Simulation summary

| Formula | Symmetry | Case | Method | Remark | Result | lab value |
|---|---|---|---|---|---|---|
| CdHe2TiF6 | Fm-3m, no. 225 | - | r2SCAN | - | crystallographic density Dx 3.429 g cm⁻³; ⟨dNN⟩ 2.110 angstrom; cell length a 8.177 angstrom; average nearest-neighbor distance at the 6-coordinate Cd site 2.219 angstrom | - |
| LaCu2InO4 | P-3m1, no. 164 | (0001) in-plane biaxial strain of -1.5% | PBEsol | - | computed band gap Eg 0.4 eV | - |
| InGa2P2As | I-4m2, no. 119 | at p = 0.5 GPa | evGW0@r2SCAN | - | computed band gap Eg 1.8 eV | - |
| IrNiSi4 | R-3m, no. 166 | - | PET-OMat-S (machine-learned potential) | - | lowest Γ-point phonon frequency excluding acoustic modes (imaginary reported as negative) 86.07 cm-1 | - |
| MgHgZnSe3 | Pmm2, no. 25 | - | r2SCAN | - | lowest Γ-point phonon frequency excluding acoustic modes (imaginary reported as negative) 21.46 cm-1; directionally averaged lattice thermal conductivity κL at 300 K 1.704 W m-1 K-1; average κL at 300 K (isotopically pure) 1.745 W m-1 K-1 | - |
| CdZn3Se2Te2 | Cm | +1.2% biaxial strain in the (001) plane | r2SCAN | without LO-TO splitting | highest-frequency Γ mode without LO–TO splitting 201 cm-1 | - |
| ScZn3InO6 | R3m, no. 160 | - | MACE-MPA-0 (machine-learned potential) | - | cell volume per atom 13 Å³/atom | - |
| K3Ta2SbO9 | P-3m1, no. 164 | - | BLYP | doubtful: it includes the strain energy of another functional's geometry | ΔHf -2.4 eV per atom | - |
| TeO3 | Pnnm | - | r2SCAN+D3(BJ) | - | crystallographic density Dx 6.236 g cm⁻³; ⟨dNN⟩ 1.911 angstrom; cell length a 4.621 angstrom; b-axis length 4.702 angstrom; average nearest-neighbor distance at the 2-coordinate Te site 1.900 angstrom | TeO3 (R-3c): density = 5.08 g/cm³ (288 to 298 K) |
| RhPt2Sn | P4/mmm, no. 123 | uniaxial [110] strain of -2.4% | r2SCAN | - | electronic DOS in a window of about ±0.2 eV centered on the Fermi energy 0.648 states/eV per atom; Fermi velocity averaged over the Fermi surface 3.080 10⁵ m/s; strain energy 8.885 meV per atom; uniaxial stress (tension positive) -7.718 GPa | - |
| AgAl7 | Cmmm, no. 65 | - | r2SCAN | - | dimensionless electron–phonon coupling λel-ph 0.417; mean free path le of conduction electrons at 300 K 15.11 nm | - |
| Ba2PtZnN | P4/mmm, no. 123 | - | SevenNet-l3i5 (machine-learned potential) | without LO-TO splitting | highest-frequency Γ mode without LO–TO splitting 878 cm-1 | - |